Simulation summary

We ran PET-OMat-S (machine-learned potential) on OsRhAl2 (Fm-3m) and found that its volume is 13.6 Å³/atom.
We ran r2SCAN on a (100) slab of ZrGa2-type TiAl₂ (11.8 Å slab) (remark: doubtful: it includes the strain energy of another functional's geometry) and found that its surface energy is 1.90 J/m2.
We ran r2SCANh on LiCrS₂ (No. 12) and found that its theoretical widest gap near the Fermi level is 2.138 eV, its theoretical gap between filled and empty levels is 2.138 eV and its largest spin moment on one atom is 2.937 μB. As measured, LiCrS2 (phase not stated) has an ordered moment of 2.26 μB (for Cr, 4.2 K).
When Fe_Ir in Ti₃IrSi₄ (No. 6) (on 1 of 4 sublattice sites) is calculated with LDA, the lattice constant a is 4.848 Å, the lattice constant b is 3.722 Å, the lattice constant c is 6.061 Å, the mean distance from the doped site to its 7 nearest neighbours is 2.416 Å and the change in volume per atom is -1.001 %.